First-principles data

Within r2SCAN, PbGe2Si2 (Imm2) (cell parameters taken from SnGe2Si2) (remark: without LO-TO splitting) is found to have a top zone-centre optical mode of 456 cm⁻¹.

magnesium silver antimonide (MgAgSb) (P6_3mc) was studied in PBEsol (remark: without LO-TO splitting), where its top zone-centre optical mode equals 199 cm⁻¹.

ordered MgSn0.5Ge0.5O3 (C2/m) was studied in PBEsol (remark: without LO-TO splitting), where its top zone-centre optical mode equals 689 cm⁻¹.

Sr2YSbO6 (C2/m) was studied in MACE-MPA-0 (machine-learned potential) (remark: without LO-TO splitting), where its top zone-centre optical mode equals 714 cm⁻¹.

Within Stillinger-Weber (force field), Zn2CdHgS3Se (Pm) (-2.4% biaxial strain in the (001) plane) (remark: without LO-TO splitting) is found to have a top zone-centre optical mode of 451 cm⁻¹.

Pd5In (R32) was studied in PBEsol (remark: without LO-TO splitting), where its top zone-centre optical mode equals 211 cm⁻¹.

Within r2SCAN, Sr4GeSeI2 (P2/m) (remark: without LO-TO splitting) is found to have a top zone-centre optical mode of 172 cm⁻¹.

Within PET-OMat-S (machine-learned potential), L21 TiCu2Al (remark: without LO-TO splitting) is found to have a top zone-centre optical mode of 282 cm⁻¹.